We ran DFT-PBEsol on the (110) surface of Mn2Fe3Pt2Ni3 (space group P4mm) (7.3 Å film) (remark: not the ground state) and found that its surface energy is 2.30 J/m².

When an atomically thin sheet of C₃NH₅Br (space group No. 2) (2-layer slab) is calculated with DFT-r2SCAN, the calculated band gap is 4.11 eV.